First-principles data

With r2SCAN+rVV10, we obtain for the (1 0 1) surface plane of ZnGaNOF6 in Pnma an ionisation energy of 7.73 eV.

With r2SCAN+U+rVV10, we obtain for NiAl2O4 in Imma an atomic volume of 9.2 Å^3/atom.

With r2SCAN+rVV10, we obtain for MoO3 in P31m an incompressibility of 100 GPa.

Calculations on the (100) surface of Pd5InAs in P4/mmm with DFT-r2SCAN yield a surface formation energy of 1.38 J/m².

With DFT-r2SCAN, we obtain for Pt3AuO6 in Cmmm a largest site-resolved magnetic moment of 0.39 μ_B, a magnetisation μ_0M of 0.08 T, an absolute spin polarisation at the Fermi level of 17 % and an energy of the lowest non-ferromagnetic order relative to the ferromagnetic state of 4.2 meV per magnetic atom.

With DFT-r2SCAN, we obtain for Zr6AsS4 in P-62m an atomic volume of 19.6 Å^3/atom.

Calculations on Cs8KYZr3Sb4As4 in C2 with DFT-r2SCAN yield a calculated Kane energy E_P of the lowest direct interband transition of 0.00 eV.

With DFT-r2SCAN, we obtain for CsErO2 in I-42d an incompressibility of 43 GPa.